Calculated properties

Compound, Method, Separation work [J/m^2], Shortest interatomic distance across the interface [Å], Interface dipole barrier [eV]
cubic HfO2(110) with an AlAs(110) overlayer, r²SCAN+rVV10, 1.33, 1.73, 2.43